Crystal	Space group	System	Theory	Remark	Result
berndtite (SnS$_{2}$)	P$\bar{3}$m1	shear strain of +1.2% between the [1$\bar{1}$00] and [11$\bar{2}$0] directions	rev-vdW-DF2	doubtful	electron effective mass 0.39 m0
trigonal Ca$_{2}$PbCl$_{6}$	P$\bar{3}$1m	P$\bar{3}$1m configuration, 33% heteroatomic pairs	PET-OMAD-S+D3(BJ) (machine-learned potential)	-	relative energy vs. the P$\bar{3}$1m ordering with 67% heteroatomic pairs 3.321 meV per atom
orthorhombic TiMoGe	Pnma	under an applied pressure of 2.5 GPa	GGA-PBEsol	-	N(E) within ~0.4 eV of E$_{F}$ 0.542 states/eV per atom
monoclinic Rb$_{2}$LaYO$_{4}$	P2/m	-	r²SCAN	-	hole effective mass (harmonic mean over directions) 1.147 m0; median optical transition energy E$_{med}$ 9.391 eV
3R-AgAlO$_{2}$	-	under uniaxial strain of +0.75% in the [11$\bar{2}$0] direction	GGA-PBEsol	-	onset of the high-absorption region (α ≥ 10/μm) 2.877 eV; optical reflectivity at a wavelength of 589 nm 21.59 %; refractive index n (λ = 589 nm) 2.736; optical extinction coefficient at a wavelength of 589 nm 0.000; refractive index n (λ = 193 nm) 0.934; optical extinction coefficient at a wavelength of 193 nm 0.842
Ge3Si4C3	Cm	+1.5% biaxial strain in the (100) plane	AM05	-	N(E) within ~0.2 eV of E$_{F}$ 0.094 states/eV per atom
monoclinic ordered Ba$_{0.5}$Sr$_{0.5}$In$_{2}$O$_{4}$	Pm	under an applied pressure of 12 GPa	HSE	-	calculated direct band gap 4.202 eV
monoclinic Ru$_{7}$In$_{3}$	C2/m	-	PET-OMAD-S (machine-learned potential)	-	bulk modulus K 211 GPa
monoclinic PdSnBiSb	Pm	-	HSE	-	N(E) within ~0.2 eV of E$_{F}$ 0.262 states/eV per atom
cubic TaNi$_{7}$	Fm$\bar{3}$m	under uniaxial strain of +1.5% in the [110] direction	r2SCAN-L	-	N(E) within ~0.2 eV of E$_{F}$ 1.054 states/eV per atom
rhombohedral Ga$_{3}$AlNSb$_{3}$	R3m	-	vdW-DF-cx	-	N(E) within ~0.2 eV of E$_{F}$ 0.157 states/eV per atom
monoclinic Ti$_{3}$Rh$_{6}$Fe$_{2}$Ir	C2/m	-	HSE	doubtful: the cell isn't fully relaxed	V/N 13.9 A^3/atom
LaAg3Al2	P6/mmm	-	HSE12s	-	calculated electronic band gap 0.00 eV
tetragonal MgCdSnPbS$_{4}$	I$\bar{4}$	-	GGA-PBEsol	-	V/N 28.4 A^3/atom
Zn2SbNi3O8	R-3m	-	PET-OMat-S (machine-learned potential)	not the ground state	V/N 11.1 A^3/atom
monoclinic Hf$_{2}$TaS$_{2}$Se$_{4}$	Cm	-	LDA	doubtful: it includes the strain energy of another functional's geometry	formation energy per atom -1.25 eV/atom